Calculated properties

1. hcp Ir, neutral single vacancy, 36-atom cell, from the pure elements: GFN1-xTB (tight binding) E$_{form}$ -0.29 eV [expt.: Ir (Fm-3m): vacancy formation energy 1.97 eV]
2. Y$_{2}$AuCuSb$_{4}$ (space group P-4m2, tetragonal), neutral gold on the antimony site (site 3 of 3), 32-atom cell, from the pure elements: PET-OMat-S (machine-learned potential) E$_{form}$ 0.36 eV
3. CoPd$_{3}$ (space group Pm-3m, cubic), neutral cobalt vacancy, 32-atom cell, Co-rich: PBE E$_{form}$ 0.69 eV
4. delafossite CuGaO2 (space group R-3m), neutral Cu vacancy, 28-atom cell, from the pure elements: r2SCAN+D3(BJ)-ATM E$_{form}$ 1.25 eV
5. Zr$_{2}$TiSe$_{6}$, neutral titanium vacancy in a sheet, 36-atom cell, from the pure elements: LDA (remark: doubtful: it includes the strain energy of another functional's geometry) E$_{form}$ 6.43 eV
6. GeSi$_{6}$C$_{6}$Sn (space group Cm, monoclinic), neutral silicon vacancy (site 3 of 6), 42-atom cell, from the pure elements: r²SCAN E$_{form}$ 6.26 eV
7. ordered Ge$_{0.2}$Si$_{0.8}$ (space group C2, monoclinic), neutral germanium vacancy, 30-atom cell, Ge-rich: MACE-MPA-0 (machine-learned potential) E$_{form}$ 2.59 eV
8. TaMoSe2Te2 (space group P-6m2), neutral Te interstitial, 24-atom cell, from the pure elements: r2SCAN+rVV10 (remark: doubtful: it includes the strain energy of another functional's geometry) E$_{form}$ 3.13 eV
9. KAuS (space group Cmcm, orthorhombic), neutral native gold interstitial, 24-atom cell, from the pure elements: r2SCAN+D3(BJ)-ATM+SOC (remark: doubtful: it includes the strain energy of another functional's geometry) E$_{form}$ 2.48 eV
10. BaSrTi$_{2}$O$_{6}$ (space group Cm, monoclinic), neutral titanium vacancy (site 1 of 2), 30-atom cell, from the pure elements: SevenNet-0 (machine-learned potential) E$_{form}$ 13.82 eV
11. theta-Al$_{2}$O$_{3}$, neutral aluminum vacancy (6-fold site), 30-atom cell, O-rich: MACE-MPA-0 (machine-learned potential) E$_{form}$ 4.66 eV
12. YRuBi (space group F-43m, cubic), neutral bismuth on the ruthenium site, 24-atom cell, from the pure elements: PET-OMat-S (machine-learned potential) E$_{form}$ -0.33 eV
13. ordered Hf$_{0.75}$Zr$_{0.25}$O$_{2}$ (space group P-4m2, tetragonal), neutral zirconium on the hafnium site (site 2 of 2), 48-atom cell, from the pure elements: r2SCAN+rVV10 E$_{form}$ 0.11 eV
14. HfMoC (space group Pnma, orthorhombic), neutral molybdenum vacancy, 24-atom cell, from the pure elements: vdW-DF2 (remark: doubtful: it includes the strain energy of another functional's geometry) E$_{form}$ 2.77 eV
15. BeBr$_{2}$ (space group Ibam, orthorhombic), neutral beryllium vacancy, 30-atom cell, Br-rich: r2SCAN+D3(BJ) E$_{form}$ 0.88 eV
16. β-Ga$_{2}$Se$_{3}$ (space group Cc, monoclinic), neutral selenium vacancy (site 1 of 3), 30-atom cell, Se-rich: PBEsol E$_{form}$ 2.41 eV